First-principles data

Mg3WN4 (space group Pmn21) by derived from HSE06, and from the study of self-trapping (r²SCAN, with the carrier's self-interaction removed), with any spin-orbit correction -> calculated self-trapped electron level above the VBM (any SOC correction included in the gap) 3.77 eV